reaction of Ru(OH)* with H* forming Ru* and H₂O* on Ru(10-15) by optB88-vdW//rev-vdW-DF2 (remark: the same calculation in rev-vdW-DF2 missed its lab check; the saddle is only one stage's, and another may be higher; DFT didn't follow the whole path) → activation barrier from the separately adsorbed reactants 1.43 eV
reaction Ir(acac)(CO)2* + O* → Ir(CH3C(O)CC(CH3)O)(CO)2* + OH* on Ir(111), acac: acetylacetonate by optB88-vdW//rev-vdW-DF2 (remark: the same calculation in rev-vdW-DF2 missed its lab check) → activation barrier from the separately adsorbed reactants 1.64 eV
CHCHCHCO* + O* → CCHCHCO* + OH* on Rh(111) by RPBE//rev-vdW-DF2 → activation barrier from the separately adsorbed reactants 1.33 eV
HCOOH* + F* → HCOO* + HF* on Mo(321) by r2SCAN+rVV10//rev-vdW-DF2 (remark: the same calculation in rev-vdW-DF2 missed its lab check; the top lies below the separated reactants or products) → activation barrier from the separately adsorbed reactants 0.86 eV
adsorbed MoCl₂ + adsorbed H → adsorbed MoCl + adsorbed HCl on Si-terminated tetragonal MoSi₂(112) by r2SCAN+rVV10//rev-vdW-DF2 (remark: the same calculation in rev-vdW-DF2 missed its lab check) → activation barrier from the separately adsorbed reactants 1.94 eV